DFT results

formula & space group & method & theoretical G₀W₀ gap [eV] & expt. \\
\hline
WO3 & P63cm & G0W0@r2SCAN & 3.51 & WO3 (P21/c): band gap 2.7 eV \\